formula & space group & theory & result \\
\hline
MgAu5Zn2 & Fmm2 & r²SCAN & magnitude of the Zn quadrupole coupling constant 2.75 MHz; highest Zn NQR frequency 0.821 MHz \\
Mg$_3$PdAl$_3$Sn$_2$ & P$\bar{6}$2m, no. 189 & r²SCAN & magnitude of the Pd quadrupole coupling constant 34.0 MHz; highest Pd NQR frequency 10.2 MHz; main component V$_{zz}$ of the EFG tensor at Al -1.57 ×10²¹ V/m²; Al quadrupolar asymmetry parameter η$_Q$ 0.48; magnitude of the Al quadrupole coupling constant 5.55 MHz; highest Al NQR frequency 1.60 MHz \\
Sr$_2$LaPd & Cmcm, no. 63 & r²SCAN & magnitude of the La quadrupole coupling constant 17.3 MHz; highest La NQR frequency 3.39 MHz; main component V$_{zz}$ of the EFG tensor at Pd -15.0 ×10²¹ V/m²; Pd quadrupolar asymmetry parameter η$_Q$ 0.43; magnitude of the Pd quadrupole coupling constant 240 MHz; highest Pd NQR frequency 69.7 MHz \\
ZrNi2Pt & Cmcm & r²SCAN & magnitude of the Ni quadrupole coupling constant 11.5 MHz; highest Ni NQR frequency 6.21 MHz \\
Cs$_3$HIBr & P2$_1$/m, no. 11 & r2SCAN+rVV10 & magnitude of the I quadrupole coupling constant 24.6 MHz; highest I NQR frequency 6.61 MHz; main component V$_{zz}$ of the EFG tensor at Br -0.97 ×10²¹ V/m²; Br quadrupolar asymmetry parameter η$_Q$ 0.66; magnitude of the Br quadrupole coupling constant 7.27 MHz; highest Br NQR frequency 3.89 MHz \\
La$_2$Pd$_3$CuSb$_4$ & P$\bar{4}$m2, no. 115 & r²SCAN & magnitude of the Cu quadrupole coupling constant 4.43 MHz; highest Cu NQR frequency 2.22 MHz \\
Ba$_2$Mg$_3$Zn$_2$ & C2/m, no. 12 & r²SCAN & magnitude of the Zn quadrupole coupling constant 6.61 MHz; highest Zn NQR frequency 1.94 MHz \\
MnCo$_2$ZnN & P4/mmm, no. 123 & r²SCAN & magnitude of the Co quadrupole coupling constant 42.4 MHz; highest Co NQR frequency 8.96 MHz; main component V$_{zz}$ of the EFG tensor at Zn 0.25 ×10²¹ V/m²; Zn quadrupolar asymmetry parameter η$_Q$ 0.00; magnitude of the Zn quadrupole coupling constant 0.737 MHz; highest Zn NQR frequency 0.221 MHz \\